K$_{3}$Mg$_{2}$ZnF$_{9}$ (P$\bar{3}$m1, #164) | r²SCAN with spin–orbit coupling | r²SCAN energy gap with spin-orbit interaction 6.84 eV
C$_{12}$H$_{8}$Ag$_{2}$FeN$_{8}$ (C2/c, #15) | r²SCAN with spin–orbit coupling | r²SCAN energy gap with spin-orbit interaction 1.78 eV
Cs$_{2}$Ag$_{2}$HfTe$_{4}$ (C222, #21) | r²SCAN with spin–orbit coupling | r²SCAN energy gap with spin-orbit interaction 1.72 eV
NaH2SI (Pmma) | r²SCAN with spin–orbit coupling | r²SCAN energy gap with spin-orbit interaction 4.25 eV